According to PW6B95-D3(BJ)//ωB97X-D3(BJ), gas-phase ligand exchange between AlF3 and Zn(C2H5)2 to form Al(C2H5)F2 and Zn(C2H5)F (remark: not checked against measurements) has a Δ_rH(298 K) of 46.8 kJ mol⁻¹. According to r2SCAN+rVV10, the etch step (*O)SiF3 + CH3F(g) → *OCH3 + SiF4(g) (CH3F breaking the last Si-O back bond; once the site has reacted with 1 HF) on amorphous SiO2 slab carrying 4.1 F atoms per nm² of surface (at the Si atom initially coordinated to three F at 1.56, 1.57 and 1.57 Å and one O at 1.61 Å, breaking the 1.61 Å bond, 1.45 nm² supercell) (remark: one patch of a glass that a learned potential made; one site of one small amorphous model; the surface is metastable, as it has a lower form) has a Si-F distance at the transition state (a bond that the reaction forms) of 1.71 Å, a O-C distance at the transition state (a bond that the reaction forms) of 2.23 Å, a fluorine–carbon separation in the transition state for the bond that breaks of 2.22 Å, a silicon–oxygen separation in the transition state for the bond that breaks of 1.71 Å and a lower limit of the transition-state imaginary vibrational frequency of 402 cm-1. At the r2SCAN-D4//ωB97X-D3(BJ) level, the electron-impact fragmentation of GeClBr gas into the cation GeBr⁺ and the atomic anion Cl⁻ (remark: not checked against measurements) shows a thermochemical reaction threshold ΔE(0 K) of 7.89 eV. At the harmonic transition-state theory on r2SCAN+rVV10//rev-vdW-DF2 level, Al(CH3CH(CH3)O)Cl* dissociation to AlCl* + CH3CH(CH3)O* on γ-TiAl(110) (Al-terminated) (remark: the same calculation in rev-vdW-DF2 missed its lab check on barriers; the slab's lower magnetic state isn't used) shows a log10(k_1/s⁻¹), forward step, T = 200 °C of 4.7, a log10(k_1/s⁻¹), forward step, T = 300 °C of 6.0, a log10(k_1/s⁻¹), forward step, T = 400 °C of 7.0 and a base-10 logarithm of the per-site reverse rate constant in s⁻¹ at 300 °C and unit coverages of 9.1.